First-principles data

Nb4Ni4SiGe3 [I4mm] (uniaxially strained by +0.75% along [110]) was studied in HSE06, where its density of states within about 0.4 eV of the Fermi energy equals 0.566 states/eV per atom, its elastic strain energy equals 0.419 meV atom⁻¹ and its σ_uniaxial (tensile > 0) equals 1.248 GPa.
V2Fe [P-3m1] (at p = 2.5 GPa) was studied in r2SCAN, where its density of states within about 0.2 eV of the Fermi energy equals 0.444 states/eV per atom.
Within LDA, CaAg2Se2 [P-3m1] is found to have a CBM effective mass of 0.08 m₀.
AuAgIn [P4/nmm] was studied in N12, where its calculated band gap Eg equals 0.00 eV.